DFT results

* NH2 adsorbed on Mo(321): r2SCAN+rVV10//rev-vdW-DF2 (remark: the same calculation in rev-vdW-DF2 missed its lab check) formation energy with NH3(g) and H2(g) as reference states -1.87 eV
* N on O's site in amorphous InGaZnO4 of low density (5.24 g/cm³), at an O site originally bonded to Ga at 1.81 Å, Ga at 1.85 Å, Zn at 2.01 Å, Fermi level at the conduction band minimum, against ½N2 and ½O2: DD-PBE0 (remark: a learned potential made the glass; not checked against measurements, and a related check on crystals missed; a single hole may be bound too weakly; one site in one model; may include the glass's own relaxation) defect formation energy E^f[X^q] for q = 0 4.61 eV
* Cl on O's site in amorphous In-Ga-Zn oxide (In:Ga:Zn = 10:1:1), at an O site originally bonded to Ga at 1.86 Å, In at 2.18 Å, In at 2.24 Å, In at 2.28 Å, Fermi level at the conduction band minimum, against ½Cl2 and ½O2: HSE06 (relaxed in HSE06) (remark: a learned potential made the glass; not checked against measurements; one site in one model; the ion has left its site, so it's more like an interstitial near a neutral vacancy; includes a lasting rearrangement of the glass; the glass itself moved as HSE06 relaxed it) defect formation energy E^f[X^q] for q = -1 2.76 eV
* H interstitial near the m-ZrO2(001)/a-SiO2 interface, 0.9 Å into the amorphous SiO2 from interface 1, bonded to 1 O at charge +1, bonded to 1 Si at charge -1, Fermi level at the VBM of monoclinic ZrO2, against H2 molecules: r²SCAN (remark: one site in one model; the H stays a proton, with its electrons on the stack's own atoms; not checked against measurements) E^f (q = 0) 1.47 eV
* CHOH adsorbed on Ru(0001) precovered with 5.9 CO per nm², 1.02 nm² cell: rev-vdW-DF2 (remark: this method missed its lab check on clean surfaces; an adsorbed state may be short-lived) energy of formation from CH4(g), H2O(g) and H2(g) 0.93 eV
* chemisorbed H atom on acac-modified Ir(111) (ligand density 1.9 nm⁻²), 1.61 nm² cell, acac: acetylacetonate: RPBE//rev-vdW-DF2 (remark: the same calculation in rev-vdW-DF2 missed its lab check on clean surfaces) E_form (ref. H2(g)) -0.36 eV
* substitutional Cl at the O site in a-InGaZnO with In:Ga:Zn = 3:1:1, parent site O, CN = 3: Ga 1.83 Å, In 2.07 Å, In 2.20 Å, Fermi level: CBM, references: ½Cl2, ½O2: r²SCAN (remark: a learned potential made the glass; not checked against measurements; one site in one model) defect formation energy E^f[X^q] for q = +1 1.46 eV
* substitutional N at the O site in a-InGaZnO with In:Ga:Zn = 1:2:1, n-type limit (EF at the CBM), ½N2 and ½O2 reservoirs, O site with pre-defect bonds Ga–O 1.95 and 1.98 Å, Zn–O 2.03 Å, In–O 2.16 Å: HSE06 (relaxed in HSE06) (remark: a learned potential made the glass; not checked against measurements, and a related check on crystals missed; one site in one model) defect formation energy E^f[X^q] for q = +1 5.30 eV, defect formation energy E^f[X^q] for q = 0 4.81 eV, defect formation energy E^f[X^q] for q = -1 3.30 eV
* substitutional N at the O site in a-InGaZnO with In:Ga:Zn = 2:1:1, O position with an original first shell of Ga at 1.84 Å, Zn at 1.86 Å and In at 2.14 Å, EC − EF = 0, w.r.t. ½N2 and ½O2: DD-PBE0 (remark: a learned potential made the glass; not checked against measurements, and a related check on crystals missed; one site in one model) defect formation energy E^f[X^q] for q = -1 3.35 eV
* nitrogen vacancy (V_N) in the vicinity of the Si3N4/Si(111) interface, in a-Si3N4 3.6 Å from interface 2, at a site bound to 3 Si, Fermi energy at the Si valence-band edge, against the isolated N2 molecule: HISS (remark: one site in one model; not checked against measurements) E^f (q = +3) 1.27 eV
* CHC on Rh(211): optB88-vdW//rev-vdW-DF2 (remark: the same calculation in rev-vdW-DF2 missed its lab check) formation energy with CH4(g) and H2(g) as reference states 1.61 eV
* surface-bound COH on (10-11)-oriented hexagonal MoSi2 with silicon termination: RPBE//rev-vdW-DF2 (remark: the same calculation in rev-vdW-DF2 missed its lab check) energy of formation from CH4(g), H2O(g) and H2(g) 2.48 eV
* N on O's site in amorphous In-Zn oxide (In:Zn = 1:5), at an O site originally bonded to Zn at 2.02 Å, Zn at 2.04 Å, Zn at 2.05 Å, In at 2.30 Å, Fermi level at the conduction band minimum, against ½N2 and ½O2: HSE (remark: a learned potential made the glass; not checked against measurements, and a related check on crystals missed; a single hole may be bound too weakly; one site in one model) defect formation energy E^f[X^q] for q = 0 4.62 eV
* Ti(N(CH3)2)2Cp adsorbed on Al-terminated γ-TiAl(110): rev-vdW-DF2 (remark: this method missed its lab check) formation energy referenced to solid Ti and gas-phase CH4, NH3 and H2 5.79 eV
* Si-terminated IrSi(011) with adsorbed cyclo[CH2CH2CHCHCH] (axes b < a < c): rev-vdW-DF2 (remark: this method missed its lab check) formation energy with CH4(g) and H2(g) as reference states 3.68 eV
* AlClI3 on Al-terminated Al3Ti(110): RPBE//rev-vdW-DF2 (remark: the same calculation in rev-vdW-DF2 missed its lab check; a bond is so stretched that an adsorbate may be little more than its pieces) formation energy referenced to solid Al and gas-phase HCl, HI and H2 -4.39 eV